Computed values

r2SCAN gives a neutral sulfur vacancy (VS) (site 2 of 4) in ordered Cd₀.₇₅Zn₀.₂₅S [Cc, no. 9] (32-atom supercell) an average outward breathing displacement of the defect's nearest neighbours of -0.233 angstrom and a maximum atomic displacement in the host lattice of 0.659 angstrom.